According to DFT (r2SCAN), NbAgAu₂ (P4/mmm) has a lightness (L*) of 84, a colour parameter a* of -3, a b* value of 16 and a C*_ab of 16. According to DFT (r2SCAN), SrAg₂SiSe₂S₂ (C2) has a hole eff. mass (2° from c) of 0.31 m_0, an effective hole mass parallel to b of 0.37 m_0 and a valence-band hole effective mass at an angle of 2° to the reciprocal axis a* of 0.71 m_0.